CrIrAl₂ (#225) was studied in DFT-r2SCAN, where its logarithmic volume derivative of the magnetic moment equals 0.66 and its bulk modulus equals 183 GPa.

Y₂BiPuO₈ (#65) was studied in DFT-r2SCAN, where its E_form equals -2.74 eV atom⁻¹.

CaCoIrGe₂ (#119) was studied in DFT-r2SCAN, where its germanium 4p occupation number per atom equals 3.2 and its mean energy of the filled germanium 4p states measured from the Fermi level equals -3.80 eV.

Li₂MnP₂O₇ (#14) was studied in r²SCAN+U, where its band gap pressure coefficient equals 9.2 meV/GPa, its calculated band-gap deformation potential dE_g/d ln V equals -0.70 eV, its calculated direct-gap volume deformation potential aV equals -0.33 eV, its logarithmic volume derivative of the magnetic moment equals 0.00 and its bulk modulus equals 76.4 GPa.

In₂TeO₆ (#58) was studied in DFT-r2SCAN, where its electron effective mass along c equals 0.28 m_e, its electron effective mass along b equals 0.29 m_e and its electron effective mass me* along the a direction equals 0.36 m_e.

Within DFT-r2SCAN, LiPaCSe (R-3m) is found to have a zz component of the Se electric-field-gradient tensor in its principal axis system of 4.28 ×10²¹ V/m² and a ηQ(Se) of 0.00.

Within r²SCAN+rVV10, CsAgH₂I₄ (#23) is found to have a V/N of 35.4 Å^3/atom.

Pd₅Zn₂In (#55) was studied in DFT-r2SCAN, where its ε″ (interband, 3 eV) equals 8.8 and its ε″ (interband, 5 eV) equals 5.4.

Within r²SCAN+rVV10, C₄H₁₀N₄O₂ (#14) is found to have an energy above the convex hull of 267 meV/atom, a cohesive energy Ec of 4.19 eV atom⁻¹ and a ρ of 1.57 g/cc.

ScNiCuSi₂ (#119) was studied in DFT-r2SCAN, where its σ_abs/V for a small spherical nanoparticle in water at λ = 400–700 nm equals 16 μm²/μm³ and its σ_abs/V for a small spherical nanoparticle in water at λ = 700–1350 nm equals 8.0 μm²/μm³.

Within DFT-r2SCAN, HfCr₂Al₅ (#139) is found to have an optical reflectivity R at 450 nm of 51 %, an optical reflectivity R at 550 nm of 54 %, an optical reflectivity R at 633 nm of 55 % and an optical reflectivity R at 650 nm of 55 %.

Ag₃SF (#146) was studied in DFT-r2SCAN, where its shear modulus equals 10.5 GPa, its E-modulus equals 29.5 GPa, its Poisson's coefficient ν equals 0.40, its ρ equals 6.45 g/cc, its bulk modulus equals 49.0 GPa and its elastic anisotropy (universal index) equals 0.95.

Within DFT-r2SCAN, V₂Cr₃ (#139) is found to have a logarithmic volume derivative of the magnetic moment of 3.69 and a bulk modulus of 117 GPa.

Within DFT-r2SCAN, Na₂AgNpSe₄ (#10) is found to have an E_form of -1.16 eV atom⁻¹.

Within r²SCAN+rVV10, Sr₄As₃ (#220) is found to have a Re(ε) at 633 nm of 5.4 and an imaginary part of the dielectric function at 633 nm of 0.20.

Within DFT-r2SCAN, LuAg(CO₃)₂ (#15) is found to have a silver 4d occupation number per atom of 9.9, an Ag 4d-band center vs. VBM (occupied states) of -1.52 eV, a lutetium 5d occupation number per atom of 1.2, a Lu 5d-band center vs. VBM (occupied states) of -4.90 eV, a lutetium 4f occupation number per atom of 14 and a Lu 4f-band center vs. VBM (occupied states) of -2.75 eV.